Computed values

Q: What does r2SCAN give for TaV2C3 in P-3m1, #164?
A: The shear elastic modulus is 217 GPa and the elastic modulus (E) is 524 GPa.

Q: What does HSE06 give for boron monoxide in Pnnm, #58?
A: The computed bandgap is 4.12 eV.